## In3AlAs2Sb2 in Amm2
GGA-PBEsol results
formation energy: -0.14 eV per atom

## SnHfWS6 in P3m1
PBEsol+SOC results
density of states within about 0.2 eV of the Fermi level: 0.208 states/eV per atom

## wolframite-type VInO<sub>4</sub> in P2/c, +2% biaxial strain in the (100) plane
optB88-vdW results
calculated smallest direct gap: 1.577 eV

## HfNbMo2S8 in P-6m2
r2SCAN+D3(BJ) results
volume: 19.2 Å³ per atom

## Ni3Se4 in R-3m
r2SCAN+rVV10 results
formation energy: -0.28 eV per atom

## Ni<sub>2</sub>Co<sub>2</sub>RuSi<sub>10</sub> in R3m
HSE results
remark: doubtful: it includes the strain energy of another functional's geometry
formation energy: -0.37 eV per atom

## SnSiO3 in Cmcm
HSE results
calculated band gap: 0.46 eV

## Ga<sub>3</sub>PAs<sub>2</sub> in I-4m2
r²SCAN results
volume: 21.9 Å³ per atom

## In<sub>3</sub>Zr<sub>2</sub>Sc in Cmmm
r²SCAN results
lattice constant a: 4.463 Å
lattice constant b: 13.42 Å
lattice constant c: 4.410 Å
density: 7.187 g/cm³
mean distance to the nearest neighbour: 3.137 Å

## ordered CuSn<sub>0.5</sub>Si<sub>0.5</sub>P<sub>2</sub> in Aem2
PET-OMAD-S (machine-learned potential) results
shear modulus (Hill average): 20.99 GPa
Young's modulus (Hill average): 58.22 GPa
highest zone-centre vibration of the computed cell: 471.2 cm⁻¹
energy relative to the I-4 order: 15.86 meV/atom
Poisson's ratio (Hill average): 0.387
longitudinal speed of sound in a polycrystal: 5.121 km/s

## Ni<sub>2</sub>Ru<sub>4</sub>Lu<sub>5</sub>Y in I4/mmm, at 4.5 GPa
r²SCAN results
volume: 17.6 Å³ per atom

## RuAgF6 in R-3, +1.2% uniaxial strain along [0001]
r²SCAN results
remark: doubtful
hole mass (harmonic mean over directions): 1.449 m_e